DFT results

Within B3LYP-D4/C-PCM, the second transition state in the aqueous cleavage of the Zn-O bond of Zn(OH)(H2O)2-OSn(OH)3 (a cluster model of an oxide of In, Ga, Zn or Sn, such as IGZO or ITO) by HF (3 further explicit waters, etchant at 1 mol/L, a path on which the metal first binds the new group; at this point: Zn-O breaks) is found to have an internuclear distance of the scissile Zn–O bond to the leaving group of 2.891 angstrom and an imag. freq. (abs. value) of 68 cm⁻¹. Within B3LYP-D4/C-PCM, the intermediate in the aqueous cleavage of the Zn-O bond of Zn(OH)(H2O)2-OSn(OH)3 (a cluster model of an oxide of In, Ga, Zn or Sn, such as IGZO or ITO) by HCl (3 further explicit waters, etchant at 1 mol/L, its parts already together, a path on which the metal first binds the new group; at this point: with the bond whole and a new group other than water on the metal) is found to have an internuclear distance of the scissile Zn–O bond to the leaving group of 2.027 angstrom, a Zn–Cl bond distance (new bond) of 2.232 angstrom and a bond angle between the newly attached and departing groups of 115 °.